First-principles data

tetragonal Cu4ZnS4 [No. 121] was studied in r²SCAN, where its average Cu Bader charge equals 0.59 e, its average Zn Bader charge equals 0.89 e and its average S Bader charge equals -0.81 e. Within r²SCAN, orthorhombic Y2NiGe6 [No. 38] is found to have an average Y Bader charge of 1.66 e, an average Ni Bader charge of -0.59 e and an average Ge Bader charge of -0.45 e. Within r²SCAN, hexagonal CaAlSi [No. 194] is found to have an average Ca Bader charge of 1.35 e, an average Al Bader charge of 1.15 e and an average Si Bader charge of -2.50 e. monoclinic La5Rh2 [No. 15] was studied in r²SCAN, where its average La Bader charge equals 0.80 e and its average Rh Bader charge equals -2.01 e. tetragonal TiAgAu2 [No. 123] was studied in r²SCAN, where its average Ti Bader charge equals 1.45 e, its average Ag Bader charge equals 0.13 e and its average Au Bader charge equals -0.79 e. Li2PuSe3 [C2/m] was studied in r²SCAN, where its average Li Bader charge equals 0.91 e, its average Pu Bader charge equals 1.83 e and its average Se Bader charge equals -1.21 e. Within r²SCAN, orthorhombic VMoPt2 [No. 65] is found to have an average V Bader charge of 1.13 e, an average Mo Bader charge of 0.75 e and an average Pt Bader charge of -0.94 e. monoclinic CrNb2S6 [No. 12] was studied in r2SCAN+rVV10, where its average Cr Bader charge equals 1.35 e, its average Nb Bader charge equals 1.95 e and its average S Bader charge equals -0.87 e. monoclinic SrZn2Sn2 [No. 11] was studied in r²SCAN, where its average Sr Bader charge equals 1.41 e, its average Zn Bader charge equals -0.13 e and its average Sn Bader charge equals -0.58 e. La2Ir [P42/mnm] was studied in r²SCAN, where its average La Bader charge equals 1.15 e and its average Ir Bader charge equals -2.30 e. trigonal CsGd(SO4)2 [No. 147] was studied in r²SCAN, where its average Cs Bader charge equals 0.93 e, its average Gd Bader charge equals 2.33 e, its average S Bader charge equals 4.11 e and its average O Bader charge equals -1.44 e. Within r²SCAN, rhombohedral Sr2AgO2F [No. 166] is found to have an average Ag Bader charge of 0.38 e, an average Sr Bader charge of 1.60 e, an average O Bader charge of -1.34 e and an average F Bader charge of -0.89 e. Within r2SCAN+rVV10, trigonal Cs3PbCd2Br9 [No. 164] is found to have an average Cs Bader charge of 0.87 e, an average Pb Bader charge of 1.20 e, an average Cd Bader charge of 1.09 e and an average Br Bader charge of -0.67 e. rhombohedral As4Te3 [No. 166] was studied in r2SCAN+rVV10, where its average As Bader charge equals 0.07 e and its average Te Bader charge equals -0.09 e. Cu2AgZn3 [P4/mmm] was studied in r²SCAN, where its average Cu Bader charge equals -0.19 e, its average Ag Bader charge equals -0.25 e and its average Zn Bader charge equals 0.21 e. cubic Sc4Ru7Si6 [No. 229] was studied in r²SCAN, where its average Sc Bader charge equals 1.62 e, its average Ru Bader charge equals -0.81 e and its average Si Bader charge equals -0.14 e.